compound & symmetry & theory & enthalpy of formation [eV per atom] \\
\hline
Li2ThN2 & P-3m1 & r²SCAN & -1.21 \\
ordered PbI1.5Cl0.5 & R3 & GGA-PBE & -0.79 \\
Mg3Au & Pm-3n & r²SCAN & -0.30 \\
NaCl-type PaC & - & r²SCAN & -0.57 \\
Na2CdO2 & P-1 & r²SCAN & -1.17 \\
Be6O3N2 & R3m & GGA-PBE & -1.93 \\
Li5(HF2)F4 & C2 & HSE06 & -2.78 \\
Cr2V3F12 & P2 & r2SCAN+U & -2.97 \\
FeNiAs2 & Pmma & r²SCAN & -0.18 \\
Cs2AgAuCl6 & I4/mmm & GGA-PBE & -1.14 \\
Rb2NiO2 & I4/mmm & r2SCAN+rVV10 & -1.32 \\
MgS2 & Pbca & r²SCAN & -1.09 \\